Calculated properties

| crystal | case | theory | e²qQ/h for ¹¹B [MHz] | ηQ | spin density integrated over the atom's Voronoi cell [electrons] | s-projected spin magnetization within the atom's PAW sphere [electrons] | Np↑ − Np↓ in the atom's PAW sphere [electrons] |
|---|---|---|---|---|---|---|---|
| c-BN | defect pair of a C substitutional on B and a missing B atom, charge 0, spin 1, about Cs symmetry, nucleus: B with 4 N at 1.52 to 1.59 Å, 3.05 Å from the atom with the most spin, mean of 2 alike | HSE06 | -0.41 | 0.81 | -0.003 | -0.003 | -0.008 |